Calculated properties

| Compound | Space group | System | Functional | Remark | Calculated E_g [eV] |
|---|---|---|---|---|---|
| trigonal In₄N₃As | P3m1 | - | GGA-PBEsol | - | 0.00 |
| trigonal LaZrAu₂Ge₂ | P3̄m1 | - | DFT-LDA | - | 0.00 |
| BaSrB2S5 | P1 | - | HSE | - | 3.54 |
| tetragonal BiAlO₃ | P4mm | - | CAM-B3LYP | - | 5.76 |
| triclinic KScTeSe | P1 | - | DD-r2SCANH | - | 2.29 |
| Hf2N2Se | P63/mmc | - | r2SCAN+D3(BJ) | - | 0.95 |
| Al5P4Sb | R3m | on the lattice of Al5As4Sb | HSE | - | 0.98 |
| rhombohedral NaZnSeH | R3̄m | - | DSH | - | 4.27 |
| SrRuNiSi2 | I-4m2 | - | HSE | - | 0.00 |
| BaAgSb | P63/mmc | - | HSE | - | 0.52 |
| tetragonal SnSi₂ | I4₁/amd | -1.5% biaxial strain in the (001) plane | r2SCANh | doubtful | 0.73 |
| hexagonal Ag₃In | P6̄m2 | on the lattice of Ag3Al | GAM | - | 0.00 |
| Hf2V3Pt | R-3m | -0.75% uniaxial strain along [0001] | HSEsol+SOC | - | 0.00 |
| cubic Ba₂ZrPdO₆ | Fm3̄m | - | DFT-LDA | - | 1.08 |
| trigonal Cd₃Sn₃Se₅Te | P3m1 | - | GW (G0W0 from HSE06) | - | 1.23 |
| monoclinic Au₂Ge₂BiSb | Pm | -0.5% uniaxial strain along [001] | HSE | doubtful: it relaxed to a cell whose proportions differ from the given one's by over 8% | 0.00 |